Q: What does r²SCAN+rVV10 give for tricarbonyl(trimethylenemethane)ruthenium adsorbed on bare C54-TiSi2(001) (1.57 nm² cell) (remark: the slab has a lower form)?
A: The closest O···Ti contact, O of the molecule to Ti of the surface is 1.90 Å, the closest C···Si contact, C of the molecule to Si of the surface is 1.90 Å, the closest Ru···Si contact, Ru of the molecule to Si of the surface is 2.44 Å, the maximum fractional increase in the molecule's C-O bond length upon adsorption is 20 % and the Bader charge of the adsorbate is -3.59 e.

Q: What does r²SCAN+rVV10 give for tricarbonyl(trimethylenemethane)ruthenium adsorbed on a full inhibitor layer of pyridine (bound by pyridine + H* → C5H6N*; 1.4 per nm²), less one molecule per cell, on a-TiO<sub>2</sub> (4.1 OH/nm²) (1.46 nm² surface unit cell) (remark: one patch of a glass that a learned potential made)?
A: The closest O···Ti contact, O of the molecule to Ti of the surface is 2.93 Å, the vertical position of the precursor's Ru atom relative to the topmost non-hydrogen atom of the unperturbed layer, positive above is 2.3 Å and the Bader charge of the adsorbate is 0.00 e.